Calculated properties

- MgZn3O4 (space group I4/mmm), (100) surface, 10.6 Å film: r2SCAN+D4 IP 4.91 eV
- CoBr2 (space group P-3m1), freestanding sheet, 4 layers: LDA+U IP 6.72 eV
- Ca4MgTe5(11-20) (space group R-3m), 6.6 Å film: HSE06 hybrid DFT IP 4.44 eV
- Be2SnSiP4 (space group I-4), (100) surface, 13.1 Å film: HSE06 hybrid DFT IP 5.20 eV